## orthorhombic GdGaO$_{3}$ (100)/cubic Lu$_{2}$O$_{3}$ (110) interface
r2SCAN+rVV10 results
W$_{sep}$: 1.90 J/m2
minimum interfacial distance: 2.18 Å
interfacial dipole energy: 0.103 eV

## trigonal Ba$_{5}$Nb$_{4}$O$_{15}$ (0001)/SiO$_{2}$ (101) (P4$_{1}$2$_{1}$2) interface
r2SCAN+rVV10 results
W$_{sep}$: 0.401 J/m2
minimum interfacial distance: 2.54 Å
interfacial dipole energy: -2.11 eV